r2SCAN+rVV10 run on BiCa₈Sb₅ [I-4, #82] finished: second-order elastic constant C11 = 79.5 GPa, second-order elastic constant C12 = 23.7 GPa, second-order elastic constant C13 = 22.4 GPa, second-order elastic constant C33 = 84.8 GPa, second-order elastic constant C44 = 17.1 GPa, second-order elastic constant C66 = 14.6 GPa
r2SCAN+rVV10 run on (C₄H₆O₂N₂)(C₂H₂O₄)·2H₂O [P-1, #2] finished: second-order elastic constant C45 = 0.7 GPa, second-order elastic constant C46 = -1.3 GPa, second-order elastic constant C56 = -4.2 GPa
DFT-r2SCAN run on Fe₄HfSi₂ [Pnnm, #58] finished: second-order elastic constant C44 = 98.0 GPa, second-order elastic constant C55 = 137 GPa, second-order elastic constant C66 = 127 GPa
r2SCAN+U run on NiMgGe₂O₆ [C2/c, #15] finished: second-order elastic constant C11 = 208 GPa, second-order elastic constant C12 = 100 GPa, second-order elastic constant C13 = 94.1 GPa, second-order elastic constant C22 = 168 GPa, second-order elastic constant C23 = 82.2 GPa, second-order elastic constant C33 = 179 GPa
r2SCAN+rVV10 run on ZnBaCl₄ [Pbcn, #60] finished: second-order elastic constant C11 = 46.5 GPa, second-order elastic constant C12 = 26.4 GPa, second-order elastic constant C13 = 23.5 GPa, second-order elastic constant C22 = 51.5 GPa, second-order elastic constant C23 = 19.3 GPa, second-order elastic constant C33 = 33.1 GPa
DFT-r2SCAN run on Hf4CuIn [P4/mmm] finished: second-order elastic constant C11 = 209 GPa, second-order elastic constant C12 = 43.7 GPa, second-order elastic constant C13 = 82.3 GPa, second-order elastic constant C33 = 180 GPa, second-order elastic constant C44 = 78.0 GPa, second-order elastic constant C66 = 35.6 GPa
DFT-r2SCAN run on Ca2RhIrO6 [C2/m] finished: second-order elastic constant C11 = 232 GPa, second-order elastic constant C12 = 104 GPa, second-order elastic constant C13 = 130 GPa, second-order elastic constant C22 = 396 GPa, second-order elastic constant C23 = 77.3 GPa, second-order elastic constant C33 = 353 GPa
DFT-r2SCAN run on Y8MgNi2Al [Imm2] finished: second-order elastic constant C11 = 89.9 GPa, second-order elastic constant C12 = 36.5 GPa, second-order elastic constant C13 = 42.9 GPa, second-order elastic constant C22 = 87.6 GPa, second-order elastic constant C23 = 41.3 GPa, second-order elastic constant C33 = 86.2 GPa
DFT-r2SCAN run on SrAgS₂O₈ [P-1, #2] finished: second-order elastic constant C44 = 24.4 GPa, second-order elastic constant C55 = 32.9 GPa, second-order elastic constant C66 = 26.8 GPa, second-order elastic constant C14 = -12.0 GPa, second-order elastic constant C15 = 2.8 GPa, second-order elastic constant C16 = 4.8 GPa
r2SCAN+rVV10 run on HfVTe4 [P2/m] finished: second-order elastic constant C44 = 15.8 GPa, second-order elastic constant C55 = 15.6 GPa, second-order elastic constant C66 = 27.2 GPa, second-order elastic constant C15 = -6.0 GPa, second-order elastic constant C25 = 4.9 GPa, second-order elastic constant C35 = 0.3 GPa
DFT-r2SCAN run on RhF₃ (rhodium(III) fluoride) [Pnma, #62] finished: second-order elastic constant C44 = 17.6 GPa, second-order elastic constant C55 = 95.7 GPa, second-order elastic constant C66 = 10.2 GPa
r2SCAN+rVV10 run on C₁₄H₁₂BrClOS [P1, #1] finished: second-order elastic constant C45 = 0.3 GPa, second-order elastic constant C46 = -1.1 GPa, second-order elastic constant C56 = -0.2 GPa
DFT-r2SCAN run on Ni₄Fe [I4/m, #87] finished: second-order elastic constant C16 = -36.9 GPa
r2SCAN+U run on W₃O₈ [Pbam, #55] finished: second-order elastic constant C11 = 367 GPa, second-order elastic constant C12 = 136 GPa, second-order elastic constant C13 = 54.7 GPa, second-order elastic constant C22 = 259 GPa, second-order elastic constant C23 = 33.8 GPa, second-order elastic constant C33 = 762 GPa
DFT-r2SCAN run on CaGe2O5 [Pbam] finished: second-order elastic constant C44 = 86.9 GPa, second-order elastic constant C55 = 84.7 GPa, second-order elastic constant C66 = 94.8 GPa
DFT-r2SCAN run on NdMoO4Br [P-1] finished: second-order elastic constant C24 = 5.8 GPa, second-order elastic constant C25 = -1.5 GPa, second-order elastic constant C26 = -4.4 GPa, second-order elastic constant C34 = 9.8 GPa, second-order elastic constant C35 = 4.1 GPa, second-order elastic constant C36 = -7.5 GPa